Calculations on *RuO2 → *RuO + *O on CO*-precovered Ru(0001), 3.9 CO* nm⁻² (supercell area of 1.02 nm²) with rev-vdW-DF2 yield a Ru-O distance in the transition state (breaking bond) of 2.78 Å, a magnitude of the transition state's imaginary frequency (rigid slab) of 128 cm-1, a net Bader charge on the adsorbate in the transition state of -1.23 e and a zero-point correction to the forward barrier of -0.01 eV.